vacancy-compensated Gd-doped ZrO2 (monoclinic, P21/c) with 6.25% Gd on cation sites and 1.56% vacancies on O sites, clamped to the polar phase's (001) plane at +2% biaxial strain, in its own lowest orientation, one quasi-random Zr30Gd2O63 cell; r2SCAN+rVV10; volumetric mass density: 5.895 g/cm³; ω_eff of the polar phonons: 343 1/cm
silicon-rich hydrogenated amorphous silicon nitride (SiN:H) with 13% H; r2SCAN+rVV10 (remark: the glass is a bond-switching model); mass density (ρ_m): 2.63 g/cm³
solid Al2(C6H9F3NO)2(Me)4 (C6H9F3NO has SMILES CC(C)(C)N=C([O-])C(F)(F)F), molecular crystal, space group P21/c, 2 formula units per primitive cell, an ordered model of a disordered crystal; rev-vdW-DF2; mass per unit volume: 1.367 g/cm³; lattice parameter along the unique axis: 15.325 angstrom
solid Ru(C12H13)(C5H5) (C12H13 has SMILES C1=CC(CCc2ccc[cH-]2)=CC1), molecular crystal, space group P21/c, 4 formula units per primitive cell, hypothetical packing copied from the Fe analogue, an ordered model of a disordered crystal; rev-vdW-DF2; mass per unit volume: 1.673 g/cm³; lattice parameter along the unique axis: 7.503 angstrom
Al/Ta co-substituted ZrO2 (monoclinic, P21/c) with cation fractions of 6.25% and 6.25%, respectively, clamped to the polar phase's (001) plane at -2% biaxial strain, in its own lowest orientation, one quasi-random Zr28Al2Ta2O64 cell; r2SCAN+rVV10; volumetric mass density: 6.162 g/cm³; ω_eff of the polar phonons: 361 1/cm
Ti-doped polar orthorhombic Hf0.5Zr0.5O2 (Pca2₁) with Ti on 6.25% of cation sites, stress-free, one quasi-random Hf15Zr15Ti2O64 cell; r2SCAN+rVV10; volumetric mass density: 8.070 g/cm³; ω_eff of the polar phonons: 298 1/cm
glassy TiSi2O6, over 5 cells of 108 atoms; r2SCAN+rVV10 (remark: a learned potential made the glass); density: 2.49 g/cm³
In-doped wurtzite Al0.75Sc0.25N with In on 8.33% of cation sites, stress-free, one quasi-random Al32Sc12In4N48 cell; r2SCAN+rVV10; volumetric mass density: 3.776 g/cm³; effective frequency of polar phonons polarized perpendicular to c: 605 1/cm; effective frequency of polar phonons polarized along c: 509 1/cm
am-Cu60Zr40, without spin; PBEsol on rescaled r2SCAN cells (remark: not checked against measurements; a learned potential made the glass); mass density (ρ_m): 7.85 g/cm³
vacancy-compensated Fe-doped ZrO2 (monoclinic, P21/c) with 6.25% Fe on cation sites and 1.56% vacancies on O sites, stress-free, one quasi-random Zr30Fe2O63 cell; r2SCAN+rVV10; volumetric mass density: 5.736 g/cm³; ω_eff of the polar phonons: 344 1/cm
Ga/Nb co-substituted ZrO2 (monoclinic, P21/c) with cation fractions of 12.5% and 12.5%, respectively, stress-free, one quasi-random Zr24Ga4Nb4O64 cell; r2SCAN+rVV10; volumetric mass density: 5.853 g/cm³; ω_eff of the polar phonons: 333 1/cm
vacancy-compensated Bi-doped ZrO2 (monoclinic, P21/c) with 18.8% Bi on cation sites and 4.69% vacancies on O sites, stress-free, one quasi-random Zr26Bi6O61 cell; r2SCAN+rVV10; volumetric mass density: 6.549 g/cm³; ω_eff of the polar phonons: 316 1/cm
Ce-doped polar orthorhombic ZrO2 (Pca2₁) with Ce on 12.5% of cation sites, (111) film at 0% biaxial strain, one quasi-random Zr28Ce4O64 cell; r2SCAN+rVV10; volumetric mass density: 6.153 g/cm³; ω_eff of the polar phonons: 286 1/cm
Pca2_1 ZrO2:(Y,Si) with 6.25% Y and 3.12% Si on the cation sublattice and 1.56% charge-compensating V_O on the O sublattice, stress-free, one quasi-random Zr29Y2SiO63 cell; r2SCAN+rVV10; volumetric mass density: 5.867 g/cm³; ω_eff of the polar phonons: 288 1/cm
vacancy-compensated Sc-doped HfO2 (monoclinic, P21/c) with 6.25% Sc on cation sites and 1.56% vacancies on O sites, clamped to the polar phase's (001) plane at +2% biaxial strain, in its own lowest orientation, one quasi-random Hf30Sc2O63 cell; r2SCAN+rVV10; volumetric mass density: 9.733 g/cm³; ω_eff of the polar phonons: 346 1/cm
solid Ga2(tBu)4(C2H4N)2 (C2H4N has SMILES [CH-]=NC), molecular crystal, space group P21/c, 2 formula units per primitive cell; rev-vdW-DF2; mass per unit volume: 1.260 g/cm³; lattice parameter along the unique axis: 12.257 angstrom
wurtzite GaN with Zn on 16.7% of the cation sites and Hf on 16.7% of the cation sites, stress-free, one quasi-random Ga32Zn8Hf8N48 cell; r2SCAN+rVV10; volumetric mass density: 7.006 g/cm³; effective frequency of polar phonons polarized perpendicular to c: 520 1/cm; effective frequency of polar phonons polarized along c: 449 1/cm
tetragonal P42/nmc ZrO2 with Y substituting 6.25% of the cation sites and charge-compensating vacancies on 1.56% of the O sites, clamped to the polar phase's (001) plane at +2% biaxial strain, in its own lowest orientation, one quasi-random Zr30Y2O63 cell; r2SCAN+rVV10 (remark: the tetragonal cell is distorted, and is tetragonal only on average); volumetric mass density: 5.740 g/cm³; ω_eff of the polar phonons: 226 1/cm
orthorhombic titanium monosilicide (TiSi) (Pnma), randomly distributed O interstitials, 6.2 per 100 lattice sites; DFT-PBEsol; crystallographic density D_x: 4.28 g/cm³; (V − V_perfect)/V_perfect at equal number of lattice sites (uncertainty ≥ 0.5 pp): 4.2 %
Ge+Ti co-substituted Hf0.5Zr0.5O2 with the tetragonal P42/nmc structure (cation-site fractions: 3.12% Ge, 3.12% Ti), stress-free, one quasi-random Hf15Zr15GeTiO64 cell; r2SCAN+rVV10; volumetric mass density: 8.105 g/cm³
Cu (Fm-3m), randomly placed interstitial O atoms, 5.8 per 100 lattice sites; DFT-PBEsol; crystallographic density D_x: 8.94 g/cm³; (V − V_perfect)/V_perfect at equal number of lattice sites (uncertainty ≥ 0.5 pp): 5.8 %
polar orthorhombic (Pca21) HfO2 with Y on 6.25% of the cation sites and compensating vacancies on 1.56% of the O sites, stress-free, one quasi-random Hf30Y2O63 cell; r2SCAN+rVV10; volumetric mass density: 10.136 g/cm³; ω_eff of the polar phonons: 305 1/cm
solid Ti(C5Me5)(C5H12NO)(Me)2 (C5H12NO has SMILES CN([O-])C(C)(C)C), molecular crystal, space group P21/c, 4 formula units per primitive cell; rev-vdW-DF2; mass per unit volume: 1.192 g/cm³; lattice parameter along the unique axis: 16.322 angstrom
wz-Al0.75Sc0.25N with O impurities on 6.25% of anion lattice sites, compensated by vacancies on 2.08% of cation lattice sites, (0001) film at -1% biaxial strain, one quasi-random Al35Sc12N45O3 cell; r2SCAN+rVV10; volumetric mass density: 3.365 g/cm³; effective frequency of polar phonons polarized perpendicular to c: 634 1/cm; effective frequency of polar phonons polarized along c: 531 1/cm